DFT results

Task: estimate the DFT (PBEsol) result for InScAl₂N₄ in P-42m, tetragonal.
Answer: elastic tensor component C33 240.5 GPa, elastic tensor component C44 90.74 GPa, VRH Poisson's ratio 0.320, longitudinal wave speed cL in a polycrystal 7.603 km s⁻¹, vt (polycrystal) 3.915 km s⁻¹ and Debye temperature from elastic constants 562.7 K

Task: estimate the DFT (PBEsol) result for Al₂PAs in P-4m2, tetragonal (cell parameters taken from Ga₂PAs).
Answer: elastic tensor component C33 122.1 GPa, elastic tensor component C44 55.66 GPa, VRH Poisson's ratio 0.284, longitudinal wave speed cL in a polycrystal 6.738 km s⁻¹, vt (polycrystal) 3.699 km s⁻¹ and Debye temperature from elastic constants 442.6 K

Task: estimate the DFT (PBE) result for CsRbBr₂ in R-3m, rhombohedral.
Answer: elastic tensor component C33 16.12 GPa, elastic tensor component C44 8.24 GPa, VRH Poisson's ratio 0.280, longitudinal wave speed cL in a polycrystal 2.354 km s⁻¹, vt (polycrystal) 1.301 km s⁻¹ and Debye temperature from elastic constants 119.8 K

Q: What does DFT (LDA) give for SrCaO₂ in R-3m, rhombohedral?
A: The elastic tensor component C33 is 213.7 GPa and the elastic tensor component C44 is 84.01 GPa.

Task: estimate the AM05 result for GaAlSb₂ in P-4m2, tetragonal.
Answer: elastic tensor component C33 81.82 GPa and elastic tensor component C44 39.46 GPa

Task: estimate the DFT (PBEsol) result for RbBiTe2 in P63/mmc.
Answer: elastic tensor component C33 45.20 GPa and elastic tensor component C44 17.22 GPa

Q: What does PBE+D3(BJ) give for Sc₂TeSe in P3m1, trigonal?
A: The elastic tensor component C33 is 79.85 GPa and the elastic tensor component C44 is 27.18 GPa.

Q: What does DFT (PBEsol) give for Ba₃ZrSn₂O₉ in P-3m1, trigonal?
A: The elastic tensor component C33 is 276.5 GPa and the elastic tensor component C44 is 99.03 GPa.